First-principles data

- pseudomorphic Si on Si0.75Ge0.25(001), Si atom (bonded to 4 Si at 2.36 to 2.37 Å; 2.5 Å from the defect's centre; 0.7 Å into the Si from the interface) at interstitial H (charge -1; 1.9 Å into the Si from the interface) in a stack: r2SCAN ΔSCF on HSE06 geometries (remark: atoms' shifts narrowly missed their lab check; one small model of the interface; the frozen core made Si's shifts 12% too large in test molecules; includes this model's interface dipole) core-level Si 2p binding-energy shift (relative to the mean line inside the Si0.75Ge0.25 without the defect) -0.35 eV